Calculated properties

1. Cd3Zn2Se4Te (Cm), (010) surface, 4.3 Å film: DFT (PBE) ionization energy 5.69 eV
2. ordered W0.5Mo0.5Se2, freestanding sheet: DFT (PBEsol) ionization energy 5.04 eV
3. monoclinic Ge2Sb2Te5 (010) (Cm, monoclinic), 12.0 Å film: r2SCAN+rVV10 ionization energy 4.66 eV
4. tetragonal CuBiOTe (100) (P4/nmm, tetragonal), 8.0 Å film: DFT (PBE) ionization energy 3.85 eV
5. trigonal InAlPAs (11-20) (P3m1, trigonal), 4.1 Å film: HSE06@PBE ionization energy 6.06 eV
6. KBiO3 (R-3c), (11-20) surface, 6.0 Å film: HSE06@PBE ionization energy 7.07 eV
7. monoclinic Nb2SeS3Br4 (Cm, monoclinic), freestanding sheet, 1 layer: PBE+D3(BJ) ionization energy 5.54 eV
8. Hf3SeS5, freestanding sheet: hybrid DFT (HSE06) ionization energy 6.70 eV